When Al2Te5 (C2/m) is calculated with r²SCAN+rVV10, the net magnetic moment μ is 0.0 μ_B/atom.
When ThSr2S3 (No. 12) is calculated with PBEsol, the net magnetic moment μ is 0.0 μ_B/atom.
When YAsS (No. 62) is calculated with r²SCAN+rVV10, the net magnetic moment μ is 0.0 μ_B/atom.
When ZnAu2Cs (No. 166) is calculated with r2SCAN, the net magnetic moment μ is 0.0 μ_B/atom.
We ran r2SCAN on NbTiCN (No. 160) and found that its net magnetic moment μ is 0.0 μ_B/atom.
When Sc2BaSi3O10 (No. 11) is calculated with r2SCAN, the net magnetic moment μ is 0.0 μ_B/atom.
We ran r2SCAN on Na5Y4Si4O16F (I-4) and found that its net magnetic moment μ is 0.0 μ_B/atom.
We ran r2SCAN on NbGaO3 (No. 148) and found that its net magnetic moment μ is 0.0 μ_B/atom.
When GaNH2 (No. 156) is calculated with HSE06+D3, the net magnetic moment μ is 0.0 μ_B/atom.
When AgIBr (P-1) is calculated with LDA, the net magnetic moment μ is 0.0 μ_B/atom.
We ran r2SCAN on Ba2CaWO6 (R-3) and found that its net magnetic moment μ is 0.0 μ_B/atom.
We ran r2SCAN on TiCuTe2 (No. 156) and found that its net magnetic moment μ is 0.2 μ_B/atom.
When ZnBe2P2 (No. 160) is calculated with PBEsol, the net magnetic moment μ is 0.0 μ_B/atom.
We ran r2SCAN on CaKF3 (No. 63) and found that its net magnetic moment μ is 0.0 μ_B/atom.
When Ti2O7C2 (No. 12) is calculated with r²SCAN+D4, the net magnetic moment μ is 0.0 μ_B/atom.
We ran r²SCAN+rVV10 on AuYbSb (No. 186) and found that its net magnetic moment μ is 0.0 μ_B/atom.